First-principles data

formula	space group	functional	result
UCo3B2	P6/mmm	r²SCAN	absolute local spin moment on U including SOC 1.51 μB; net spin magnetisation including spin-orbit coupling 1.40 μB per formula unit
Cr2TeSe2	Immm	r²SCAN	position of the reflectivity dip 600 nm; dip reflectance 35 %
CaLaAuSe3	Cmcm	HSE06	computed energy gap 1.91 eV
Sr3Ir2Ga9	Immm	r²SCAN	hyperbolic window width 0.00 eV; absorptive part ε2 of the interband dielectric function averaged from 800 to 2500 nm 33
Ba2LaGeSe5	Cmc21	r2SCAN+rVV10	C11 104 GPa; C12 25.5 GPa; C13 28.1 GPa; C22 51.8 GPa; C23 25.9 GPa; C33 44.2 GPa
Cs2AgCuCl4	Fddd	r2SCAN+rVV10 shifted to the HSE06 gap	static index of refraction (electronic only) 1.72; electronic dielectric constant 2.97; refractive index n (λ = 589 nm) 1.75; static electronic birefringence 0.035; birefringence at 589 nm 0.036; Abbe coefficient 39
KNaCu2Se2	P-3m1	r²SCAN	formation energy per atom -0.77 eV atom⁻¹
C7H5FeNO5	P21/c	r2SCAN+rVV10	mean atoms-in-molecules (AIM) charge on N -1.34 e; mean atoms-in-molecules (AIM) charge on H 0.31 e; mean atoms-in-molecules (AIM) charge on Fe 1.64 e; mean atoms-in-molecules (AIM) charge on C 0.64 e; mean atoms-in-molecules (AIM) charge on O -1.26 e